## NaAg2GaF6 (P21/c, monoclinic)
r²SCAN results
number of electrons in occupied 4d states per Ag atom: 10
band center ε_4d − E_VBM of occupied Ag states: -0.44 eV
number of electrons in occupied 4s states per Ga atom: 0.4
band center ε_4s − E_VBM of occupied Ga states: -6.74 eV
number of electrons in occupied 4p states per Ga atom: 0.6
band center ε_4p − E_VBM of occupied Ga states: -4.93 eV